hybrid DFT (HSE06) predicts that ZnBeS₂ (space group Pmm2) has a calculated energy gap of 3.92 eV.

DFT (r2SCAN) gives Ag₄CdSn (space group Amm2) a magnetic moment per atom of 0.00 μ_B/atom.